Calculated properties

1. c-Si, Si$_\text{i}$–Sn$_\text{Si}$ complex, M$_{tot}$ = 0 μ_B at q = +2, M$_{tot}$ = 1 μ_B at q = +1: DD-r2SCAN (remark: one charge is never the lowest (negative U); such values missed their lab check) emission FWHM at 0 K for hole capture in charge state +1 0.20 eV
2. the gas-phase dissociative ionization e⁻ + RhCp(CO)(OH2) → RhCp(CO) + H2O⁺ + 2 e⁻: r2SCAN-D4//ωB97X-D3(BJ) (remark: not checked against measurements; a ground state's spin is unsure) thermodynamic threshold (T = 0 K) 13.19 eV
3. low-density a-InGaZnO$_{4}$ (ρ = 5.24 g/cm³), O atom (bonded to 3 In and 1 Zn; 2.53 Å from the defect) at an O vacancy holding one H (charge +1; as H on metal; the missing O was bonded to 2 In and 2 Zn; nearest metals In at 2.0 Å, Zn at 2.2 Å, In at 2.2 Å, Zn at 2.3 Å and Ga at 3.4 Å): r2SCAN (remark: not checked against measurements; a learned potential made the glass; without the cell's charged background, about 0.2 eV higher per unit of positive charge; with the core hole its sign may differ) initial-state chemical shift of the O 1s binding energy from its mean in the defect-free film 0.32 eV, O 1s binding energy shift in the initial-state approximation, relative to the same atom without the defect 0.48 eV
4. O-transfer step from adsorbed WO$_{3}$ to the W(110) surface, WO$_{3}$* → WO$_{2}$* + O*: rev-vdW-DF2 TS W···O distance (bond cleavage) 2.67 Å, transition-state imaginary-mode wavenumber with immobile slab atoms, sign dropped 24 cm-1, net adsorbate charge at the transition state from Bader analysis -2.23 e, zero-point energy contribution to the forward activation barrier -0.02 eV